According to HSE06, SnSi2O6 (C222) has a calculated band gap of 5.15 eV. According to PBE, the (001) surface of ZrGe (Fm-3m) (10.8 Å film) has a calculated band gap of 0.00 eV. As measured, bulk ZrGe (Pnma) has a band gap of 0 eV (metallic, no gap). At the PBE+D4 level, a sheet of rhombohedral Sb2Se3 (R-3m) (3 layers) shows a calculated band gap of 0.17 eV. Experimentally, bulk Sb2Se3 (orthorhombic, Pnma) has a band gap of 1.2 eV (0 K, approximate). According to r2SCAN0, triclinic ordered Si0.5Ge1.5COS (P1, #1) has a calculated band gap of 3.78 eV. At the PBE level, the (11-20) surface of trigonal NiCuIn (P3m1, #156) (6.3 Å slab) shows a calculated band gap of 0.00 eV. According to PBEsol+D3, the (100) surface of Ag3Sb (Pmmn) (9.8 Å film) has a calculated band gap of 0.00 eV. Measurements on bulk Ag3Sb (phase not stated) find a band gap of 0 eV (metallic, no gap). At the PBEsol level, Zn4CdS4Se (Cm) shows a calculated band gap of 1.52 eV. According to LDA, monoclinic ZrVS4 (Pc, #7) has a calculated band gap of 0.00 eV. At the HSE06@PBE level, the (100) surface of tetragonal ordered Ge0.5Si0.5O2 (P-421m, #113) (8.6 Å slab) shows a calculated band gap of 4.87 eV. At the PBE level, BaPb (Cmcm) shows a calculated band gap of 0.00 eV. At the r2SCAN level, the (110) surface of Pb5Se4Te (C2/m) (8.2 Å film) shows a calculated band gap of 1.23 eV. According to LDA, the (001) surface of monoclinic ZnWO4 (P2/c, #13) (4.9 Å slab) has a calculated band gap of 3.81 eV. According to RPBE, the (11-20) surface of hexagonal ordered Hf0.25Zr0.75 (P-6m2, #187) (9.5 Å slab) has a calculated band gap of 0.00 eV. At the PBE level, monoclinic ordered CdSe0.5Te0.25S0.25 (Pm, #6) shows a calculated band gap of 0.25 eV. At the LDA (VWN) level, rhombohedral WSTe (R3m, #160) shows a calculated band gap of 0.47 eV. At the HSE06@PBE level, triclinic Na3Y3Se2S4 (P-1, #2) shows a calculated band gap of 3.17 eV.